Within PBEsol, Ta<sub>2</sub>Ni<sub>2</sub>GeSi [No. 26] is found to have a computed bandgap energy of 0.00 eV.

Within optB88-vdW, V3Zn [Pm-3m] (no spin) is found to have a computed bandgap energy of 0.00 eV.

KInBr<sub>3</sub> [No. 148] (lattice fixed to that of KInCl<sub>3</sub>) was studied in HSE06, where its computed bandgap energy equals 1.53 eV.

MgGa2SiAs4 [Ama2] was studied in r²SCAN, where its computed bandgap energy equals 0.37 eV.